Calculated properties

r²SCAN run on reduced-density amorphous InGaZnO4 (ρ = 5.24 g cm⁻³), O atom (bonded to 3 In and 1 Zn; 2.67 Å from the defect) at interstitial H (charge -1; as a hydroxyl; nearest metals Ga at 2.4 Å, Zn at 2.8 Å, In at 2.9 Å, Ga at 3.0 Å and Ga at 3.2 Å) (remark: such values missed their lab check; a learned potential made the glass; it may ionize in a larger cell; metals trap two of the electrons, and in HSE06 such forms are almost never as stable as charge +1; includes a lasting rearrangement of the glass) finished: nuclear quadrupole coupling constant C_Q of ¹⁷O = 2.95 MHz, EFG asymmetry parameter η = 0.88